## a shorted capacitor of polar (Pca21) Hf0.5Zr0.5O2 (001) between Si-ended CoSi2(001) electrodes, 8 cation planes thick, ordered alloy, fluorite-type CoSi2 strained to fit the film, abrupt single-domain model, polarization counted from cubic fluorite, with 1/2 O removed and 1/2 N added for each outermost cation at its top interface, polarized toward the top interface, planes counted from the interface that the polarization points away from
r²SCAN+rVV10 results
remark: not checked against measurements; the electrode is strained by up to 5.1%
N(E_F) in cation plane 7: 0.0038 per eV per cation
N(E_F) in cation plane 8: 0.090 per eV per cation

## amorphous Ga-Zn oxide (Ga:Zn = 5:1), O atom (bonded to 3 Ga; to 4 Ga without the defect; 3.02 Å from the defect) at an O vacancy (charge 0; the missing O was bonded to 3 Ga and 1 Zn; nearest metals Ga at 1.4 Å, Ga at 1.8 Å, Zn at 2.6 Å, Ga at 2.8 Å and Ga at 3.5 Å)
DFT-r2SCAN results
remark: not checked against measurements; a learned potential made the glass; includes a lasting rearrangement of the glass; with the core hole its sign may differ
initial-state ΔBE(O 1s) vs. the O mean in the defect-free film: -0.01 eV
initial-state O 1s core-level binding energy shift relative to the same atom in the defect-free structure: 0.21 eV

## beta-N4Si3, C interstitial, q = -2, defect density 1×10²⁰ cm⁻³, without phonon-carrier scattering
r²SCAN + T-matrix and Boltzmann transport results
remark: this method missed its lab check on dopants that give free carriers; the defect's scattering is probably a little low; this method makes the pure crystal's conductivity far too high
mean phonon scattering rate at 2 THz due solely to defect-induced IFC changes: 2.5 ns⁻¹
mean phonon scattering rate at 3 THz due solely to defect-induced IFC changes: 29 ns⁻¹
mean phonon scattering rate at 4 THz due solely to defect-induced IFC changes: 51 ns⁻¹
mean phonon scattering rate at 6 THz due solely to defect-induced IFC changes: 110 ns⁻¹
mean phonon scattering rate at 8 THz due solely to defect-induced IFC changes: 130 ns⁻¹
mean phonon scattering rate at 12 THz due solely to defect-induced IFC changes: 140 ns⁻¹

## wurtzite AlN, C-Zr pair (C_{N}–Zr_{Al}), charge -1, spin 1/2, about Cs symmetry, nucleus: Al with 4 N at 1.84 to 1.90 Å, 3.22 Å from the atom with the most spin, mean of 2 alike
DFT-HSE06 results
remark: the isotropic part lacks core polarization
smallest-magnitude principal component of A(²⁷Al): 43.8 MHz
aluminum-27 A-tensor principal value ranked second by magnitude: 44.1 MHz
largest-magnitude principal component of A(²⁷Al): 50.5 MHz

## the reaction Ru(PhEt)(chd)* → Ru(PhEt)* + chd* on Ru(10-15) precovered with 11.8 H per nm², 1.69 nm² cell, PhEt: ethylbenzene, chd: 1,3-cyclohexadiene
harmonic transition-state theory on rev-vdW-DF2 results
remark: this method missed its lab check on clean surfaces' barriers; an adsorbate's ring lies on the surface, and has nearly left its metal; the barrier may be far too high, as the top wasn't joined to the reactant; no saddle, as the path falls straight to the products; may be too fast, as any rise to the separated fragments isn't counted
log10(k_1/s⁻¹), forward step, T = 200 °C: 4.7
log10(k_1/s⁻¹), forward step, T = 300 °C: 6.3
log10(k_1/s⁻¹), forward step, T = 400 °C: 7.4

## Ir(111) slab with a p(2×2) array of O adatoms in threefold fcc positions (¼ monolayer), surface Ir atom (bonded to 9 Ir, and to C and Cr of the adsorbate; 1.2 Å below the adsorbate-free surface's top heavy atom) beside reacted Cr(CO)6 (split into C4CrO4 (on Ir), CO2 (with O from the slab, with no bond to the surface) and CO (on Ir)), at a coverage of 0.98/nm²
r²SCAN+rVV10 results
remark: other products may be lower
length of the shortest iridium–iridium bond: 2.70 Å
longest Ir–Ir bond: 2.75 Å
Ir–C bond length to the adsorbate: 2.12 Å
Ir–Cr bond length to the adsorbate: 2.58 Å

## monoclinic O2Zr in P21/c, Ba substitutional on Zr, net spin moment: 0 μB for charge 0, 1 μB for charge -1
DD-r²SCAN results
remark: one charge is never the lowest (negative U); such values missed their lab check
vertical PL energy, conduction band electron captured by the defect at q = 0: 0.13 eV

## gas-phase dissociative ionization e⁻ + NbF5(NMe3) → NbF5⁺ + NMe3 + 2 e⁻
ωB97M-V//ωB97X-D3(BJ) results
remark: not checked against measurements
0 K thermochemical threshold energy: 14.55 eV

## the aqueous cleavage of the Si-Si bond of SiH(SiH3)2-SiH3 (a cluster model of silicon) by F⁻, 1 further explicit water, etchant at 1 mol/L, associative path
ωB97M-V/SMD//B3LYP-D4 results
remark: this method missed its lab check; with so few waters the separated reactants lie too high, so the etchant seems too reactive
relative electronic energy of the pre-reactive complex (separated reactants set to zero): -29.7 kJ/mol
electronic energy of the first intermediate (adduct) relative to the separated reactants: -28.8 kJ/mol
ΔE_el(TS2, Si–Si cleavage) vs. separated reactants: 29.8 kJ/mol
ΔE_elec of INT2 (bond broken, new group on the center) vs. separated reactants: 22.4 kJ/mol
electronic energy of transition state 3, in which Si-O forms and one H is transferred, measured from the separated reactants: 35.5 kJ/mol
relative electronic energy of the product complex (separated reactants set to zero): -89.7 kJ/mol

## bare Si(100), with buckled dimers (p(2×2)), band of the C-C stretch of CH bonded to two C and Hf (mixed with the bend of CH bonded to two C and Hf; the higher in wavenumber of 2 such; 2 modes per cell) at the reacting site after the step HfCp(NMe2)3 → Hf(C5H5)(NMe2)2* + NMe2*, 1.2 nm² cell
DFT-PBEsol results
remark: the product may have lower forms
intensity-weighted centroid of the harmonic frequencies: 1372 1/cm

## hydroxylated monoclinic HfO2(001) surface (7.6 bridging OH/nm²), O atom (in C7H12HfNO; bonded to H and Hf, and to Hf of the surface) of the adsorbed product of the step O-Hf(C5H5)(NMe2)2* + H2O → O-Hf(C5H5)(NMe2)(OH)* + HNMe2 (earlier: HfCp(NMe2)3 binds at O-H and loses NMe2 as HNMe2), at a coverage of 0.95/nm²
r²SCAN ΔSCF on r²SCAN+rVV10 geometries results
remark: its lab check passed, but had no case like this; the product may have lower forms
O 1s core-level binding energy (CLBE, from the surface's pre-adsorption vacuum level, aligned to one measured peak): 536.83 eV
ΔBE(O 1s) vs. the substrate peak: 1.53 eV
initial-state term of ΔE_B(O 1s) relative to the substrate line: 0.54 eV
O 1s core-level shift from the substrate line (final-state part only): 0.99 eV

## hydroxylated α-phase Al2O3(0001) at 5.1 terminal plus 5.1 bridging OH per nm², reaction O-H* + GaMe3 → O-GaMe2* + CH4 (first ligand exchange), 1.37 nm² surface cell
RPBE//r²SCAN+rVV10 results
remark: not checked against measurements; includes a rearrangement after desorption
energy change on desorption of the product molecule (adsorbed → gas): 0.01 eV